First-principles data

compound; space group; case; theory; me* [m_e]
Na2Nb2Se3S; P3m1; -; GGA-PBEsol; 0.52
zirconium fluoride; Ccce; two-dimensional crystal, 1-layer-thick film; r2SCAN+D3(BJ); 2.54
TlInAs2P4Se12; P1; -; GGA-PBEsol; 0.33
Y2CI2; P-3m1; two-dimensional crystal, 1-layer-thick film; HSE12s+SOC; 0.35
cesium cadmium iron fluoride Cs4CdFeF8; Cmmm; -; HSE06; 0.48
potassium gold arsenide K3Au3As2; R-3m; -; PBEsol+D3; 0.13
Rb4SeTe; R-3m; -; GGA-PBEsol; 0.30
Ba4Zn3CdO4S4; Cm; -; BLYP; 0.27